Computed values

With HSE06, we obtain for P on Si's site next to a vacancy of C in 3C-SiC in F-43m (3C polytype, charge 0, spin 1/2, about Cs symmetry, nucleus: C with 4 Si at 1.87 to 1.88 Å, 1.87 Å from the atom with the most spin) an A(¹³C) principal value (smallest in magnitude) of 34.3 MHz, an intermediate-magnitude principal value of the ¹³C hyperfine tensor of 35.0 MHz, a principal ¹³C hyperfine coupling constant of largest magnitude of 45.0 MHz and a core-polarization contribution to the ¹³C isotropic hyperfine coupling constant of -2.51 MHz.

Calculations on the C_O–Zr_Hf center in orthorhombic HfO₂ (hafnium dioxide) in Pca2₁, #29 (charge -1, spin 1/2, on the O site with 4 Hf at a mean 2.18 Å, about C1 symmetry, nucleus: C with 3 Hf at 2.13 to 2.22 Å and 1 Zr at 2.19 Å, part of the defect and with the most spin) with HSE06 (remark: this charge is never the stable one; the electron may be partly the host's own) yield an A(¹³C) principal value (smallest in magnitude) of -28.4 MHz, an intermediate-magnitude principal value of the ¹³C hyperfine tensor of -29.6 MHz, a principal ¹³C hyperfine coupling constant of largest magnitude of 147 MHz and a core-polarization contribution to the ¹³C isotropic hyperfine coupling constant of -68.0 MHz.

Calculations on the point defect Zn_C in diamond (carbon) (charge +1, spin 3/2, about Td symmetry, nucleus: C with 4 C at 1.54 to 1.55 Å, 2.54 Å from the atom with the most spin, mean of 12 alike) with HSE06 yield an A(¹³C) principal value (smallest in magnitude) of 1.08 MHz, an intermediate-magnitude principal value of the ¹³C hyperfine tensor of 2.05 MHz, a principal ¹³C hyperfine coupling constant of largest magnitude of 2.27 MHz and a core-polarization contribution to the ¹³C isotropic hyperfine coupling constant of -0.54 MHz.

Calculations on the C_B–V_N center in hexagonal boron nitride (at the measured lattice, charge +1, spin 1/2, about C2v symmetry, nucleus: C with 2 N at 1.32 Å, part of the defect and with the most spin) with HSE06 yield an A(¹³C) principal value (smallest in magnitude) of 541 MHz, an intermediate-magnitude principal value of the ¹³C hyperfine tensor of 556 MHz, a principal ¹³C hyperfine coupling constant of largest magnitude of 711 MHz and a core-polarization contribution to the ¹³C isotropic hyperfine coupling constant of -54.6 MHz.